Compound	Symmetry	System	Method	Remark	Result	experiment
Ba5Sb4	Cmce, no. 64	-	DFT (r2SCAN)	-	volumetric mass density 5.21 g cm⁻³; decomposition energy (negative if stable) -38 meV atom⁻¹; cohesive energy (E_coh) 3.58 eV per atom	Ba5Sb4 (Gd5Si4 type, Pnma): density 5.37 g/cm³ (X-ray density, X-ray diffraction)
Co3ZnN	Pm-3m	(310) surface	DFT (r2SCAN)	-	surface energy per unit area 1.91 J m-2	-
L12 FePd3	Pm-3m, no. 221	transition: Curie	DFT (r2SCAN)	-	energy of the spin-disordered state relative to the magnetically ordered state 107 meV per spin; local magnetic moment size in the magnetically disordered state relative to the ordered state 101 %; P(spin-disordered) − P(spin-ordered) 0.1 GPa	-
MgCd2Te3	Cc, no. 9	-	DFT (r2SCAN)	-	net spin moment 0.00 μB per atom	-
CaZnSi	P63/mmc, no. 194	-	DFT (r2SCAN)	-	volumetric mass density 3.51 g cm⁻³; cohesive energy (E_coh) 3.27 eV per atom; Fermi-level density of states 0.136 per eV per atom	-
RaMg2Sb2	P-3m1, no. 164	-	AFQMC on the volume (with the RPA's size correction and r2SCAN+rVV10's curve)	-	B0 (AFQMC) 38.6 GPa; equilibrium volume V0 from auxiliary-field QMC 33.11 Å3/atom	-
Hg3In2Te6	C2	-	DFT (r2SCAN)	-	volumetric mass density 6.75 g cm⁻³; decomposition energy (negative if stable) 4 meV atom⁻¹; cohesive energy (E_coh) 2.13 eV per atom	-
Nb3GaSi (2 2 1) surface	Cmmm, no. 65	-	DFT (r2SCAN)	-	surface energy per unit area 2.37 J m-2	-
LiMnPO4 (lithium manganese phosphate)	Cc, no. 9	-	r2SCAN+U	-	volumetric mass density 2.96 g cm⁻³; decomposition energy (negative if stable) 34 meV atom⁻¹	LiMnPO4 (lithiophilite, Pnma): density 3.34 g/cm³ (printed as specific gravity)
Hf4CoAg	P4/mmm, no. 123	-	DFT (r2SCAN)	the magnetic order is undecided	net spin moment 0.00 μB per atom	-
cubic ZrO2	Fm-3m	-	DFT (r2SCAN)	-	volumetric mass density 6.21 g cm⁻³; decomposition energy (negative if stable) 56 meV atom⁻¹; cohesive energy (E_coh) 7.48 eV per atom	density 5.89 g/cm³ (cubic, single crystal); ZrO2 (phase not stated): cohesive energy 7.573 eV per atom (heats of formation)
Zr4PbC3	R-3m	-	DFT (r2SCAN)	-	mean atomic volume 15.9 Å3/atom	-
BaRh2Cu	R3m	-	DFT (r2SCAN)	the magnetic order is undecided	net spin moment 0.00 μB per atom	-
Sc6Ga2O	Fm-3m, no. 225	-	DFT (r2SCAN)	-	net spin moment 0.41 μB per atom	-
Cs2Sr3I8	C2/m, no. 12	-	GW (G0W0 from r2SCAN)	-	calculated energy gap 6.55 eV	-
K2MnO3 (2 0 1) surface	Cmcm, no. 63	-	r2SCAN+U	-	surface energy per unit area 0.55 J m-2	-
Sr2Rh2Al	C2/c, no. 15	-	DFT (r2SCAN)	-	volumetric mass density 5.86 g cm⁻³; decomposition energy (negative if stable) 50 meV atom⁻¹; cohesive energy (E_coh) 4.15 eV per atom; Fermi-level density of states 0.39 per eV per atom	-
AgMnAs2O7	P1, no. 1	-	hybrid DFT (HSE06)	-	mean atomic volume 12.7 Å3/atom	-
Li2MnH4	Cmmm, no. 65	-	hybrid DFT (HSE06)	-	calculated direct gap Eg^dir 2.18 eV	-
LiTi2O4 spinel (3 1 1) surface	-	-	DFT (r2SCAN)	-	surface energy per unit area 1.27 J m-2	-
Sc3Ir4Zn	P4/mmm, no. 123	-	DFT (r2SCAN)	-	shear modulus 90 GPa; Young's modulus of elasticity 234 GPa	-
BaCd2O3	Pmmn	-	r2SCAN+rVV10	-	shear modulus 36 GPa; Young's modulus of elasticity 97 GPa	-
Co5B16	Pmma, no. 51	-	DFT (r2SCAN)	-	net spin moment 0.00 μB per atom	-
Na2NbH6	I4/mmm, no. 139	-	DFT (r2SCAN)	-	volumetric mass density 2.37 g cm⁻³; decomposition energy (negative if stable) 18 meV atom⁻¹; cohesive energy (E_coh) 2.73 eV per atom	-